With r2SCAN+rVV10, we obtain for AgCuCdGeSe₄ in I4̄, no. 82 a bulk modulus of 62 GPa.

Calculations on θ-Al₂O₃ in C2/m, no. 12 with r2SCAN+U yield a density of 3.62 g/cm³. When it is measured, the density is 3.56 g/cm³ (θ, monoclinic).

Calculations on Sn₄Se₇ in C2, no. 5 with vdW-DF3-opt2 yield a theoretical least direct gap of 0.74 eV.

Calculations on Pt₂WO₅ in P1, no. 1 with r2SCAN yield a largest atomic moment of 0.25 μB, a magnetisation of 0.00 T, a size of the spin polarisation at Fermi level of 7 % and a lead of parallel spins over the best other order of -4 meV per magnetic atom.

With r2SCAN+rVV10, we obtain for Ni₂Sb₂Te₅ in C2/m, no. 12 a volume of 25.6 Å³/atom.

Calculations on BaMg2O3 in Immm with r2SCAN yield a formation energy of -2.85 eV/atom.

Calculations on AlTiSe3 in P21/m with HSE06+D3 (remark: the magnetic order is undecided) yield a largest atomic moment of 0.83 μB, a magnetisation of 0.11 T and a lead of parallel spins over the best other order of 0.0 meV per magnetic atom.

Calculations on Fe2RuAl3 in P4/mmm with r2SCAN yield a volume of 12.8 Å³/atom.

Calculations on SrLaFeTiSiN₃ in P4/nmm, no. 129 (double counting: fixed, bands: pbesol, kelvin: 600) with PBEsol+DMFT at 600 K with a fixed double counting, paramagnetic yield a paramagnet's gap by DMFT of 0.0 eV, a mass enhancement by DMFT of 2.51, an electronic heat capacity coefficient γ by DMFT, per formula unit of 14.4 mJ/(mol K²), a paramagnet's largest lasting local moment along one axis by DMFT of 1.14 μB and a largest instantaneous local moment along one axis by DMFT of 2.01 μB.

Calculations on CuCr₄VS₈ in P3m1, no. 156 with r2SCAN yield a largest atomic moment of 2.71 μB, a magnetisation of 0.00 T and a lead of parallel spins over the best other order of -4 meV per magnetic atom.

Calculations on the (110) surface of Mg3Co2 in P4132 with r2SCAN yield a surface energy of 1.14 J/m2.

With r2SCAN+rVV10, we obtain for HgMn4Te4 in P4/nmm a formation energy of -0.49 eV/atom.

Calculations on K8CaSc6GeS16 in P2/m with r2SCANh yield a density of 2.70 g/cm³ and an energy above competing phases of 62 meV/atom.

Calculations on ZrNbMoN₅ in Pnma, no. 62 (no spin) with r2SCAN yield a volume of 13.3 Å³/atom.

With r2SCAN+rVV10, we obtain for V₂O₅ in C2, no. 5 a formation energy of -2.47 eV/atom. When V2O5 (Pmmn) is measured, the formation enthalpy is -373 kcal/mol (298 K).

Calculations on Li₃BiO₄ in P4₂/mnm, no. 136 with r2SCAN yield an energy to give off O2 of 1.76 eV per molecule and a mass that the first step gives off as O2 of 5.4 %.

With r2SCAN, we obtain for CdZn₄Te₅ in I4̄, no. 82 a theoretical band gap of 1.63 eV.

With r2SCAN, we obtain for ScMgNi₅ in P4/nmm, no. 129 a formation energy of -0.15 eV/atom.

With r2SCAN+rVV10, we obtain for Ba6Si2OS in C2/m a density of 4.54 g/cm³, an energy above competing phases of 147 meV/atom, a cohesive energy of 4.10 eV/atom and a states at Fermi level of 0.13 per eV per atom.

With r2SCAN, we obtain for Ba₅GeN₂ in P6̄2c, no. 190 a net magnetic moment of 0.00 μB/atom.

Calculations on Cr3Mn2 in P-421m with r2SCAN+rVV10 yield a density of 6.31 g/cm³, an energy above competing phases of 148 meV/atom, a cohesive energy of 3.49 eV/atom and a states at Fermi level of 0.43 per eV per atom.

Calculations on CeNb₂Sb₄ in C2/m, no. 12 with r2SCAN+rVV10 yield a density of 7.88 g/cm³, an energy above competing phases of 253 meV/atom, a cohesive energy of 4.54 eV/atom and a states at Fermi level of 0.69 per eV per atom.

With r2SCAN, we obtain for Li₇Au₃Bi₆ in I4̄3d, no. 220 a volume of 22.1 Å³/atom.

Calculations on FeCoIrPt in P4/mmm, no. 123 with r2SCAN yield a net magnetic moment of 0.00 μB/atom.